Calculated properties

[DFT (LDA)] ytterbium nickel borocarbide (space group I4/mmm), (100)-oriented surface, film 6.9 angstroms in thickness (remark: doubtful: it includes the strain energy of another functional's geometry): surface energy = 2.29 J/m2
[DFT-PBEsol] Fe6PtPdNi2 (space group P4mm), (110)-oriented surface, film 5.6 angstroms in thickness: surface energy = 2.43 J/m2
[DFT (LDA)] HfZrN2O (space group I4mm), (100)-oriented surface, film 4.0 angstroms in thickness (remark: doubtful: it includes the strain energy of another functional's geometry): surface energy = 1.25 J/m2
[HSE03] Ba2AuCu (space group Amm2), (010) surface, 11.3 Å film (remark: doubtful: it includes the strain energy of another functional's geometry): surface energy = 0.52 J/m2
[DFT-r2SCAN] YbPtGe (space group Pnma), (001)-oriented surface, film 11.2 angstroms in thickness: surface energy = 1.46 J/m2
[DFT-HSE06] Bi3InSe6 (space group Cmc21), (100)-oriented surface, film 11.5 angstroms in thickness: surface energy = 0.16 J/m2
[HSE12s] ScHfAu4 (space group C2/m), (010)-oriented surface, film 8.8 angstroms in thickness (remark: doubtful: it includes the strain energy of another functional's geometry): surface energy = 1.91 J/m2
[PET-MAD-S 1.6 (machine-learned potential)] Pt3Pd2Ga (space group C2/m), (010)-oriented surface, film 8.4 angstroms in thickness: surface energy = 1.86 J/m2